Compound, Symmetry, Case, Theory, Remark, Result
indium phosphide, -, tungsten-for-indium substitution (W_In), DD-RSH-CAM, -, free-to-bound emission linewidth at 300 K (hole capture in charge state 0) 0.20 eV
SrMn(SeO4)2, R-3, "(10-14) surface, ending in O over O and O, from the bulk band edges", HSE06, -, electron affinity 3.96 eV
C3Ta2V2 (0 0 1) surface, "C2/m, no. 12", "top layer V, then C", r2SCAN, -, E_vac − E_F 3.77 eV
Al4O9Sr3 (0 1 0) surface, "P-1, no. 2", "top layer O, then Al, from the bulk band edges", HSE06, -, electron affinity 1.83 eV
monoclinic HfO2, P21/c, Sr on Hf's site, HSE06, the host may rearrange around Sr_Hf(+2); shallow levels aren't counted, q_max (most positive stable charge) 2 e
Mg3ZnO4, Pm-3m, "Cl on O's site, site 3d at 0.5 0 0, in the growth that favours it most", r2SCAN with HSE06 band edges, -, formation energy at the VBM for charge state +1 0.52 eV; formation energy at the VBM for charge state 0 4.69 eV
Heusler Au2CeIn (1 0 0) surface, -, "top layer 2 Au, then CeIn and, on the other side, top layer CeIn, then 2 Au", r2SCAN, -, surface energy averaged over both terminations 1.11 J m-2; directionally averaged mean tensile surface stress f 0.9 N/m
defect chalcopyrite zinc gallium telluride, -, antisite gallium on the zinc sublattice (Ga_Zn), HSE06, further charges may be stable, (1-/1+) transition level above the valence band 1.62 eV; (1-/1+) transition level below the conduction band 0.18 eV
3R-CuLaO2, -, "Cu_i migration, ion charge: 1, path: the easiest", r2SCAN on a learned potential's paths, -, diffusion barrier 0.52 eV
LiTaO3, Pnma, Li vacancy, r2SCAN with HSE06 band edges, further charges may be stable, unpaired-electron count n_unp at a net charge of +1 0.00; unpaired-electron count n_unp at a net charge of 0 1; unpaired-electron count n_unp at a net charge of -1 0.00
strontium dialuminate, "C2/c, no. 15", "magnesium-for-aluminum substitution (Mg_Al), 8f site at (0.12, 0.44, 0.77)", r2SCAN with HSE06 band edges, -, (1-/0) acceptor level above the valence band 1.27 eV; (1-/0) acceptor level below the conduction band 4.28 eV
fluorite-type mercuric fluoride (3 3 1) surface, -, "top layer F, then Hg, from the bulk band edges", r2SCAN, -, ionization potential (IP) 7.90 eV